compound & symmetry & theory & remark & result \\
\hline
Ba$_{2}$Zr$_{3}$Ir$_{7}$Pt$_{2}$Al$_{5}$(001) slab & P4mm & r²SCAN & - & surface energy 0.35 J/m² \\
Ag$_{7}$Hg$_{4}$AlSn$_{3}$TcTe$_{8}$Se$_{8}$ & P1 & r²SCAN+rVV10 & - & energy of formation -0.18 eV per atom \\
Y$_{5}$Cu$_{2}$O$_{4}$(OH)$_{2}$Se$_{2}$S$_{2}$ & R$\bar{3}$m & r²SCAN+D4 & - & energy of formation -2.44 eV per atom \\
CaY2S4 & Fd-3m & r²SCAN & - & volume 27.0 Å³ per atom \\
Zn$_{4}$Ge$_{5}$P$_{6}$Te & F$\bar{4}$3m & r²SCAN & with most of the surface rearranged & mean surface energy of the equilibrium shape 0.67 J/m²; flatness of the equilibrium shape 1; elongation of the equilibrium shape 1; formation energy of a 5 nm particle -0.113 eV per atom \\
NaCa$_{4}$Mg$_{2}$ScS$_{8}$ & C2/m & r²SCAN & - & calculated band gap 2.61 eV \\
V$_{36}$Au$_{12}$C$_{25}$ & P31m & r²SCAN & - & net moment 0.00 μB per atom \\
Ba$_{3}$Sn$_{2}$RuO$_{9}$(001) slab & P4/mmm & RPBE & - & adsorption energy of H by RPBE -0.74 eV \\